crystal & space group & functional & result \\
\hline
Ni3PtN & Pm-3m & r2SCAN meta-GGA & intraband plasma frequency 4.78 eV; √⟨v_F²⟩ 3.01 ×10⁵ m/s; figure of merit ρ$_{0λ}$ 7.66 ×10⁻¹⁶ Ω m²; transport spin polarization 26 % \\
KPuO2 & R-3m & r2SCAN+U & calculated minimum direct energy gap 1.59 eV; calculated E$_g$^SOC 1.36 eV \\
LuCuO3 & Pnma & r2SCAN meta-GGA & Pugh's ratio B/G 2.17; speed of longitudinal sound waves 5.27 km/s; v$_t$ 2.82 km/s; Debye sound velocity v$_D$ 3.15 km/s; Θ$_D$ 423 K; glass limit of κ$_{lat}$ 1.2 W/m·K \\
Ca$_4$CuMg$_3$ & No. 123 & r2SCAN meta-GGA & ε$_1$ at 633 nm -6.6; optical dielectric constant (imaginary part, 633 nm) 7.4 \\
F$_6$TiTl$_3$ & No. 71 & r2SCAN+U & hydrostatic pressure coefficient of the energy gap -22.2 meV/GPa; calculated band-gap deformation potential dE_g/d ln V 0.66 eV; calculated V(∂E$_g$^dir/∂V) 0.66 eV; normalized volume derivative of the magnetic moment, (V/M)(dM/dV) 0.02; bulk modulus 29.8 GPa \\
manganese bismuth selenide & No. 227 & r2SCAN + SOC & μ$_{orb}$ of Mn (spins ∥ a) 0.010 μ_B \\
Au$_2$SbSn & No. 123 & r2SCAN meta-GGA & compression modulus 86 GPa \\
C$_3$NbTi$_2$ & No. 62 & r2SCAN meta-GGA & Bader partial charge averaged over Ti sites 1.78 e; Bader partial charge averaged over Nb sites 1.92 e; Bader partial charge averaged over C sites -1.83 e \\
KGeVS3 & P2_1/m & r2SCAN meta-GGA & average electron effective mass 4.20 m_e \\
LaMg3 & P63/mmc & r2SCAN meta-GGA & compression modulus 36 GPa \\
F$_3$HK$_2$Mg & No. 71 & r2SCAN shifted to the HSE06 gap & direct optical absorption onset E$_{onset}$ at 1 μm⁻¹ 7.20 eV; calculated E$_{onset}$ − E$_g$ 0.86 eV; direct optical absorption onset E$_{onset}$ at 10 μm⁻¹ 7.82 eV; absorption coefficient at 589 nm from direct transitions 0.00 per μm; ideal solar cell efficiency for a 0.5 μm thick absorber with direct absorption only 0.0 % \\
Cu3O5B & P2_1/c & r2SCAN meta-GGA & ΔE$_{hull}$ 28 meV per atom; cohesive energy of the solid 4.78 eV per atom; mass density 5.20 g/cm^3 \\